Simulation summary

[CCSD(T)//ωB97X-D3(BJ)] gas-phase dissociation ZnCpCl → ZnCl + Cp (remark: not checked against measurements): bond dissociation energy at 0 K = 3.24 eV
[ωB97M-V//ωB97X-D3(BJ)] gas-phase dissociation TiCl3(dmae) → TiCl2(dmae) + Cl, dmae: 2-dimethylaminoethoxo (remark: not checked against measurements): bond dissociation energy at 0 K = 3.29 eV
[r²SCAN-D4//ωB97X-D3(BJ)] the gas-phase dissociation TiCl3(hmds) → TiCl3 + hmds, hmds: bis(trimethylsilyl)amido (remark: not checked against measurements): bond dissociation energy at 0 K = 3.78 eV
[ωB97M-V//ωB97X-D3(BJ)] gas-phase dissociation P(NH2)(NHtBu)2 → P(NH2)(NHtBu) + NHtBu (remark: not checked against measurements): bond dissociation energy at 0 K = 3.28 eV
[PBE0-D3(BJ)//ωB97X-D3(BJ)] gas-phase dissociation Hf(SiH3)(NMe2)3 → Hf(NMe2)3 + SiH3 (remark: not checked against measurements): bond dissociation energy at 0 K = 3.07 eV
[r²SCAN-D4//ωB97X-D3(BJ)] gas-phase dissociation Pt(OH)(dmap) → Pt(dmap) + OH, dmap: 1-dimethylamino-2-propoxo (remark: not checked against measurements): bond dissociation energy at 0 K = 4.15 eV
[CCSD(T)//ωB97X-D3(BJ)] gas-phase dissociation AsCl2(OtBu) → AsCl2 + OtBu (remark: not checked against measurements): bond dissociation energy at 0 K = 3.25 eV
[B2GP-PLYP-D3(BJ)//ωB97X-D3(BJ)] gas-phase dissociation Fe(CO)4(PMe3) → Fe(CO)3(PMe3) + CO (remark: not checked against measurements; the double hybrid and the other functionals disagree; a ground state's spin is unsure; spin-contaminated): bond dissociation energy at 0 K = 4.04 eV
[PBE0-D3(BJ)//ωB97X-D3(BJ)] gas-phase dissociation La(NMe2)2(OH) → La(NMe2)2 + OH (remark: not checked against measurements): bond dissociation energy at 0 K = 4.99 eV
[B2GP-PLYP-D3(BJ)//ωB97X-D3(BJ)] gas-phase dissociation MgCp(CF3) → MgCp + CF3 (remark: not checked against measurements): bond dissociation energy at 0 K = 2.92 eV
[r²SCAN-D4//ωB97X-D3(BJ)] gas-phase dissociation Pt(CO)3(NMe3) → Pt(CO)2(NMe3) + CO (remark: not checked against measurements): bond dissociation energy at 0 K = 0.97 eV
[r²SCAN-D4//ωB97X-D3(BJ)] gas-phase dissociation InCl2(hfac) → InCl(hfac) + Cl, hfac: hexafluoroacetylacetonato (remark: not checked against measurements): bond dissociation energy at 0 K = 3.79 eV
[B2GP-PLYP-D3(BJ)//ωB97X-D3(BJ)] the gas-phase dissociation PMe2(tBu) → PMe2 + tBu (remark: not checked against measurements): bond dissociation energy at 0 K = 2.73 eV
[CCSD(T)//ωB97X-D3(BJ)] gas-phase dissociation SiCl(OMe)3 → Si(OMe)3 + Cl (remark: not checked against measurements): bond dissociation energy at 0 K = 5.18 eV
[CCSD(T)//ωB97X-D3(BJ)] dissociation of gaseous Sn(O2CH)2 into Sn(O2CH) and O2CH (remark: not checked against measurements): bond dissociation energy at 0 K = 4.41 eV
[ωB97M-V//ωB97X-D3(BJ)] gas-phase dissociation MoCl2(NCMe)2 → MoCl(NCMe)2 + Cl, NCMe: acetonitrile (remark: not checked against measurements; far from the other functionals): bond dissociation energy at 0 K = 3.25 eV